Computed values

* K<sub>2</sub>VSbS<sub>5</sub> (P2<sub>1</sub>/m): an optimally tuned hybrid (PBE-based, with a spin-orbit correction) computed energy difference ΔE<sub>g</sub> between the smallest direct and fundamental band gaps using the optimally tuned (OT) hybrid 0.00 eV
* Cu3Au-type PaIr<sub>3</sub>: r2SCAN meta-GGA G-modulus 138 GPa, elastic modulus 356 GPa
* LuAcS<sub>3</sub> (Cmcm): r2SCAN+rVV10 net magnetization 0.00 Bohr magnetons per atom
* Mn<sub>2</sub>CrSbO<sub>6</sub> (P2<sub>1</sub>), (10-1) face: r2SCAN+U γ<sub>surf</sub> 1.08 J/m2